DFT results

compound & system & functional & remark & shortest Zn–O bond length [Å] & longest Zn–O bond length [Å] & d(Zn–O_ads) [Å] \\
\hline
clean amorphous InGaZnO₄ surface & surface Zn atom (bonded to 3 O, and to O of the adsorbate; 1.6 Å below the adsorbate-free surface's top heavy atom) beside reacted acetic acid (split into C2H3O2 (on In and Zn) and H (on O)), coverage = 0.86/nm2 & r²SCAN+rVV10 & one small patch, and a learned potential made the glass; other products may be lower & 1.93 & 2.03 & 2.05 \\